Computed values

| Formula | System | Functional | Result |
|---|---|---|---|
| [Al(C6H5O7)(H2O)3](aq) | octahedral, singlet, ligand bound by 1 alcohol O and 2 carboxyl O, protonated at carboxyl O; ligand, in any protonation state: citrate | ωB97M-V/SMD//B3LYP-D4 with no outer waters | HOMO energy -9.744 eV; LUMO energy (may be a diffuse state) 0.502 eV; continuum solvation energy -323.4 kJ/mol; dipole moment 25.64 D |
| [Fe(C2H6NO)(H2O)4]2+ cation in aqueous media | octahedral, sextet, ligand bound by 1 alcohol O and 1 amine N; ligand, in any protonation state: ethanolamine | ωB97M-V/SMD//B3LYP-D4 with no outer waters | HOMO energy -10.327 eV; LUMO energy (may be a diffuse state) -1.245 eV; continuum solvation energy -905.1 kJ/mol; dipole moment (about the center of mass) 11.09 D |